orthorhombic SiHF3 (No. 36) | r2SCAN+D3(BJ) (remark: without LO-TO splitting) | highest zone-center phonon frequency: 2398 cm-1
Rb2ZrCl2Br4 (C2/m), -1% uniaxial strain along [010] | r²SCAN (remark: without LO-TO splitting) | highest zone-center phonon frequency: 303 cm-1
monoclinic Lu2Cu2S2TeSe (No. 8) | r2SCAN+SOC | hole mass (harmonic mean over directions): 0.323 m_e
monoclinic As2Se3 (No. 14), -3% uniaxial strain along [001], other dimensions held | MACE-MPA-0+D3(BJ) (machine-learned potential) (remark: doubtful: it relaxed to a cell whose proportions differ from the given one's by over 8%; without LO-TO splitting) | highest zone-center phonon frequency: 255 cm-1
orthorhombic In3AlAs2Sb2 (No. 35), +1% uniaxial strain along [010] | CAM-B3LYP | theoretical smallest direct gap: 2.724 eV
orthorhombic PtPd3 (No. 65) | EAM (force field) | volume: 14.6 Å³/atom
cubic Eu2FeH6 (No. 225) | MACE-MPA-0 (machine-learned potential) | volume: 10.6 Å³/atom
orthorhombic Sr2Pt2Sn (No. 71) | OFR2 | density of states within about 0.2 eV of the Fermi level: 0.534 states/eV per atom